According to HSE06, O interstitial near the amorphous SiO2/amorphous InGaZnO4 interface (4.7 Å into the amorphous InGaZnO4 from interface 1, bonded to 1 In + 1 O + 1 Zn at charge +2, bonded to 1 Ga + 1 In + 1 Zn at charge -2) (remark: one site in one model; a metastable level; not converged with the cell's size; this method missed its lab check) has a -1/-2 CTL referenced to the VBM of amorphous InGaZnO4 of 1.32 eV, a thermodynamic transition level (-1/-2), energy below the conduction band minimum of amorphous InGaZnO4 of 1.31 eV, a -1/-2 CTL referenced to the VBM of amorphous SiO2 of 1.68 eV and a thermodynamic transition level (-1/-2), energy below the conduction band minimum of amorphous SiO2 of 5.79 eV.
At the TASK level, an O vacancy with 2 N in place of 2 O beside it near the interface of amorphous Al2O3 on amorphous InGaZnO4 (6.4 Å into the amorphous InGaZnO4 from interface 1) (remark: one site in one model; a metastable level in HSE06; the glass itself may hold the carrier; includes a wider rearrangement of the stack; an unsure charge correction; the same calculation in HSE06 missed its lab check) shows a +3/+2 CTL referenced to the VBM of amorphous InGaZnO4 of 1.64 eV.